DFT results

TaPd$_8$ (100) surface (I4/mmm), 8.2 Å thin film by DFT (PBEsol) => density of states N(E) averaged over approximately E$_F$ ± 0.2 eV 1.056 states/eV per atom
CuSn2 (Fm-3m), (311) surface, 9.6 Å film by DFT (PBEsol) => work function Φ 4.19 eV
CoPt$_2$Cu$_4$ (100) surface (Immm), 4.0 Å thin film by r2SCAN meta-GGA => net spin moment 0.41 μB per atom
TaAlSi, (0001) film, about 11 Å thick, with Ga for the outermost Al by MS0 => work function Φ 3.94 eV
Ga$_2$NP (Cm), neutral Ga-on-P antisite (site 2 of 2), 32-atom supercell, referenced to the pure elements by SCAN+rVV10 (remark: doubtful: it includes the strain energy of another functional's geometry) => formation enthalpy 2.33 eV
AuCu$_2$InSn$_4$ (11-20) surface (P-3m1), 10.8 Å thin film by DFT (PBEsol) => work function Φ 4.36 eV
CrAl$_8$ (I4/mmm) by r2SCAN meta-GGA => lattice parameter a 8.427 Å, c-axis lattice parameter 3.950 Å
TiNi$_2$ (P6$_3$/mmc) by MEAM (force field) (remark: without LO-TO splitting) => highest-frequency Γ mode without LO–TO splitting 388 cm^-1
SrTaF$_7$ (P2$_1$/m) by DFT-LDA (remark: doubtful: it includes the strain energy of another functional's geometry) => E$_f$ -3.76 eV/atom
SrGa$_5$ (11-20) surface (P6/mmm), 11.4 Å thin film by vdW-DF2 (remark: doubtful: it includes the strain energy of another functional's geometry) => surface energy 0.45 J/m2
delta′-Ti2N (I41/amd), S substituting for N, 1 in 10 by SCAN+rVV10 => density of states N(E) averaged over approximately E$_F$ ± 0.4 eV 0.484 states/eV per atom
Ta3Au2 (I4/mmm), (001) surface, 7.6 Å film by EAM (force field) => surface energy 0.71 J/m2
Pd$_5$Au$_4$Ag$_2$ (P-1), Li-for-Ag substitution, 1 out of 6 by PET-OMAD-S (machine-learned potential) => substitution energy -0.96 eV
TeAsI (P2$_1$/m), freestanding sheet, 3 monolayers by GW (G₀W₀@r2SCAN) => computed bandgap 1.61 eV
Ti$_2$Mn$_3$Si (10-10) surface (P6$_3$/mmc), 4.1 Å thin film by PET-OMat-S (machine-learned potential) => surface energy 2.58 J/m2
CdBiSb (11-20) surface (P3m1), 12.8 Å thin film by HSE06 hybrid DFT => computed bandgap 0.00 eV